Relaxed structures from a DFT study of the aqueous cleavage of the In-O bond of In(OH)2(H2O)-OSn(OH)3 (a cluster model of an oxide of In, Ga, Zn or Sn, such as IGZO or ITO) by HF; 3 further explicit waters

They can include metastable forms and fragments. Learned potentials proposed many of the starting structures.

An intermediate (1 F, 14 H, 1 In, 10 O and 1 Sn atoms, singlet), relaxed in B3LYP-D4 in a continuum of water:
27
pbc="F F F"
O 1.838 -1.77 2.185
Sn 1.978 -0.947 0.311
O 1.829 -0.149 -1.597
O 0.249 -2.211 -0.281
O 0.49 0.481 0.874
In -1.32 1.095 -0.141
O -0.301 1.123 -2.123
O -3.201 1.819 -1.244
O -2.539 1.16 1.799
F -0.987 3.091 0.203
O 3.492 0.363 0.748
O 3.097 -2.533 -0.343
O -1.9 -0.907 -0.371
H 1.214 -1.257 2.72
H 2.094 -0.803 -2.262
H 0.123 -2.947 0.339
H -0.069 2.016 -2.426
H -3.814 2.313 -0.674
H -2.138 1.69 2.509
H -2.691 0.28 2.183
H 0.91 1.225 1.334
H -3.726 1.091 -1.618
H 3.778 0.238 1.666
H 4.04 -2.324 -0.261
H 0.589 0.615 -1.984
H -0.669 -1.706 -0.336
H -2.364 -1.043 -1.211

The products' complex (1 F, 14 H, 1 In, 10 O and 1 Sn atoms, singlet), relaxed in B3LYP-D4 in a continuum of water:
27
pbc="F F F"
O 2.25 -2.937 2.379
Sn 1.748 -1.268 1.37
O 1.988 -0.917 -0.619
O -0.08 -2.051 0.799
O 0.754 0.206 2.356
In -1.516 1.292 -1.044
O -3.578 1.065 -0.988
O 0.698 1.262 -1.236
O -1.26 1.349 1.179
F -1.347 3.349 -1.195
O 3.598 -0.466 1.695
O -1.473 1.212 -3.353
O -1.299 -0.922 -1.143
H 1.518 -3.575 2.361
H 2.918 -0.72 -0.818
H -0.67 -2.18 1.558
H -4 1.925 -1.133
H 1.183 0.401 -1.013
H -0.462 0.895 1.611
H -2.045 1.025 1.649
H 1.37 0.856 2.732
H 1.128 1.957 -0.712
H 3.94 -0.719 2.567
H -0.579 1.322 -3.72
H -1.793 0.366 -3.709
H -0.827 -1.366 -0.346
H -2.162 -1.359 -1.226

The reactants' complex (1 F, 14 H, 1 In, 10 O and 1 Sn atoms, singlet), relaxed in B3LYP-D4 in a continuum of water:
27
pbc="F F F"
O 1.287 -1.272 -1.978
Sn -0.543 -1.553 -0.758
O -1.512 -2.534 -2.255
O -1.057 0.241 -1.668
O 0.562 -0.479 0.733
In 0.172 1.489 1.426
O 0.469 2.392 3.224
O -0.884 2.31 -0.279
O 0.287 -3.285 -0.077
F 2.416 0.878 -1.655
O -2.085 -1.442 0.622
O -1.834 0.705 2.012
O 2.046 2.158 0.419
H 1.774 -0.357 -1.836
H -1.493 -3.49 -2.099
H -1.908 0.157 -2.125
H 1.314 2.868 3.208
H -0.366 2.977 -0.759
H 1.943 -1.968 -1.812
H 0.69 -3.148 0.795
H 1.516 -0.607 0.609
H -0.996 1.488 -0.924
H -2.951 -1.537 0.195
H -1.897 0.49 2.957
H -2.014 -0.165 1.497
H 2.225 1.616 -0.447
H 2.835 2.068 0.977
